Calculated properties

According to HSE06 at r2SCAN's lattice, a nearest-neighbor Pt_{Si}–O_{i} pair in Si (silicon) (charge 0, Cs symmetry, local vibrational mode: the highest of 2, an asymmetric Si-O-Si stretch) has a harmonic frequency calculated in the 64-atom host supercell with one k-point of 1102 cm-1.